Simulation summary

RuO2 [P42/mnm], rutile-type structure, in tension along [001], other stresses relaxed / r²SCAN (remark: past the first instability in r2SCAN) / lateral strain in the [100] direction at 25% elongation -4.6 %
zirconium(IV) carbide (ZrC) [Fm-3m], under [110] uniaxial tensile stress / r²SCAN / transverse strain ε⊥ orthogonal to [001] and the load under an applied tensile strain of 1% -0.2 % / transverse strain ε⊥ orthogonal to [001] and the load under an applied tensile strain of 2.5% -0.5 % / transverse strain ε⊥ orthogonal to [001] and the load under an applied tensile strain of 5% -1.0 % / transverse strain ε⊥ orthogonal to [001] and the load under an applied tensile strain of 7.5% -1.3 % / transverse strain ε⊥ orthogonal to [001] and the load under an applied tensile strain of 10% -1.6 % / transverse strain ε⊥ orthogonal to [001] and the load under an applied tensile strain of 12.5% -1.8 %